Calculated properties

Pt2SSe3 (space group P2/m), sheet, 2 layers by LDA → E_vac − E_VBM 5.44 eV
rhombohedral Mn₃CdLi₂O₈ (space group R-3m), palladium on the lithium site, on 1 of 4 sublattice sites by LDA+U → total spin moment per cell 19 Bohr magnetons, largest on-site spin moment 3.021 Bohr magnetons
BaSrZn2O2S2 (space group Amm2) by MACE-MPA-0 (machine-learned potential) → G_VRH 35.23 GPa, aggregate Young's modulus Y (VRH) 88.74 GPa, maximum zone-centre vibrational frequency of the computational cell 571.6 1/cm, ΔH_mix relative to SrZnOS (Cmcm) and BaZnOS (Cmcm) 6.196 meV atom⁻¹
ScInN2 (space group R-3m), (10-10) surface, 5.6 Å film by PBEsol → ⟨d_NN⟩ 2.084 Å, slab thickness d between the centres of the outermost atoms 4.399 Å, closest atom–atom distance 1.991 Å
rutile tin dioxide by PBE+D3(BJ) → theoretical band gap E_g 0.45 eV [expt.: band gap = 3.6 eV (bulk)]
hexagonal BeNaSb (space group P6₃/mmc), neutral antimony antisite on the beryllium site, -1.6% biaxial strain in the (0001) plane, 24-atom supercell by PBEsol → theoretical largest energy gap near the Fermi level 0.539 eV, theoretical energy gap between occupied and unoccupied states 0.000 eV
monoclinic ZrHf₃SeS₃Te₄ (space group Cm) by MACE-MPA-0 (machine-learned potential) (remark: doubtful: it includes the strain energy of another functional's geometry) → formation enthalpy -1.16 eV atom⁻¹
tetragonal SnCuO₂ (space group P4mm) by PBE+D3(BJ) → lattice constant a 3.846 Å, cell parameter along the c axis 4.137 Å, calculated density 5.814 g/cm³, ⟨d_NN⟩ 2.031 Å, average layer spacing d_avg 4.137 Å
monoclinic GaCoNa₂O₄ (space group C2/m), (010) surface, 7.3 Å thick by PBEsol → ⟨d_NN⟩ 1.991 Å, slab thickness d between the centres of the outermost atoms 6.439 Å, closest atom–atom distance 1.818 Å
ω-titanium, (0001) surface, 12.1 Å thick by MEAM (force field) → surface formation energy 1.86 J/m^2 [expt.: Ti (P63/mmc): mean surface energy = 1.7 J/m²]
CsCl-type ruthenium aluminide, neutral ruthenium antisite on the aluminum site, 32-site supercell, μ_Ru at the Ru-rich limit by SevenNet-l3i5 (machine-learned potential) → ΔE_f 1.04 eV
BiSb3SeS3Te2, sheet by HSEsol (remark: doubtful) → E_vac − E_VBM 6.21 eV
eta2-CuAl, neutral copper vacancy (site 2 of 3), 30-site supercell, μ_Cu at the Cu-rich limit by LDA (remark: doubtful: it includes the strain energy of another functional's geometry) → ΔE_f 1.25 eV
monoclinic Cd₂ZnMg₄O₇ (space group Cm) by r²SCAN → electron band mass 0.28 m₀
Sn4GeSeTe4 (space group Cm), neutral Ge interstitial, 30-atom cell, from the pure elements by RPBE (remark: doubtful: it includes the strain energy of another functional's geometry) → ΔE_f 2.63 eV
cubic Al₂Pd (space group Fm-3m), (311) surface, 3.6 Å thick by PBEsol → surface formation energy 1.67 J/m^2
tetragonal Al₂CoRu (space group P4/mmm), neutral cobalt vacancy, 32 atoms/cell by PBEsol → avg. 1NN radial relaxation around the defect (+ outward, − inward) -0.024 Å, largest atomic shift in the host crystal 0.035 Å
trigonal ordered SnS₁.₅Te₀.₅ (space group P3m1), chlorine on the sulfur site (site 2 of 3), on 1 of 12 sublattice sites by SevenNet-0 (machine-learned potential) (remark: doubtful: it includes the strain energy of another functional's geometry) → substitution energy -0.80 eV
HfVO4 (space group I41md), (110) surface, 7.1 Å film by PBE → ⟨d_NN⟩ 1.884 Å, slab thickness d between the centres of the outermost atoms 6.678 Å, closest atom–atom distance 1.736 Å
monoclinic Bi₂Sb₂S₃Te₃ (space group Cm), nanosheet, 1-layer-thick film by HSE06 → theoretical band gap E_g 1.20 eV
tetragonal ordered AuCl₀.₅Br₀.₅ (space group I4₁md), neutral gold antisite on the chlorine site, -2.4% biaxial strain in the (001) plane, 32-atom supercell by PBE → avg. 1NN radial relaxation around the defect (+ outward, − inward) -0.262 Å, largest atomic shift in the host crystal 1.056 Å
tetragonal sodium octafluoroprotactinate(V) (Na₃PaF₈) (space group I4/mmm), neutral interstitial helium, 24 atoms/cell by HSE03 → theoretical largest energy gap near the Fermi level 6.438 eV, theoretical energy gap between occupied and unoccupied states 6.438 eV
1T-SnSSe, nanosheet, thickness of 4 layers by MACE-MPA-0+D3(BJ) (machine-learned potential) → energy of cleavage 0.39 J/m^2
MgAg2 (space group Cmcm), (001) surface, 7.1 Å film by PBEsol → ⟨d_NN⟩ 2.826 Å, slab thickness d between the centres of the outermost atoms 5.092 Å, closest atom–atom distance 2.814 Å